Calculated properties

Q: What does RPBE give for NH2 on unpassivated, bare Pd(111) (coverage 0.95 per nm², intact)?
A: The shortest adsorbate–surface N–Pd distance is 2.08 Å.